Calculated properties

Calculations on Sr(AsF6)F (space group P-1) with r2SCAN meta-GGA yield a ΔEf of -2.99 eV per atom. Calculations on Fe₂BaOS₂ (space group Pmmn) with r2SCAN meta-GGA yield a ΔEf of -1.50 eV per atom.